Computed values

At the r2SCAN level, Fe8Co2Ni (C2/m) shows a ΔE_f of -0.1 eV/atom.

At the r2SCAN+U level, Ho2Cu(SO4)2(TeO3)2 (P-1) shows a ΔE_f of -2.1 eV/atom.

At the r2SCAN level, Cu5SnO4(BO3)2 (P2_1/c) shows a ΔE_f of -1.4 eV/atom.

At the r2SCAN level, Y3PtZn3 (Imm2) shows a ΔE_f of -0.6 eV/atom.

According to r2SCAN+rVV10, HgAsS2 (C2) has a ΔE_f of -0.2 eV/atom.

At the r2SCAN level, RbLu2CuSe3S (Cmcm) shows a ΔE_f of -1.7 eV/atom.

At the r2SCAN level, YScMg (I4mm) shows a ΔE_f of 0.0 eV/atom.

According to r2SCAN, NbRh2Pt (P4/mmm) has a ΔE_f of -0.6 eV/atom.

According to r2SCAN, LaCoZnGa2 (P4/mmm) has a ΔE_f of -0.4 eV/atom.

At the r2SCAN+rVV10 level, Rb2NiFeSe4 (Fddd) shows a ΔE_f of -0.8 eV/atom.

According to r2SCAN, CaAg2Zn2 (I4/mmm) has a ΔE_f of -0.2 eV/atom.

At the r2SCAN level, Ni9Al3C (P4/mmm) shows a ΔE_f of -0.3 eV/atom.